PBE gives the Ni<sub>Pd</sub> defect in Co<sub>2</sub>Pd (I4/mmm, tetragonal) (20% Ni substitution) a density of states N(E) averaged over approximately E<sub>F</sub> ± 0.4 eV of 1.072 states/eV per atom, a spin polarization near E<sub>F</sub> of -65.54 %, a total spin moment per cell of 19.14 μB and a largest local spin magnetic moment μ<sub>spin</sub> of 1.763 μB. PBE gives a neutral O interstitial in Ta2WMoAl12 (Pmmm) (32-atom cell) (remark: doubtful) a density of states N(E) averaged over approximately E<sub>F</sub> ± 0.4 eV of 0.360 states/eV per atom.